crystal, space group, method, net spin moment [μB per atom]
FeCo2Ir2, P63/mmc, r2SCAN, 0.23
Cs2BaSnTe4, I-42m, r2SCAN, 0.00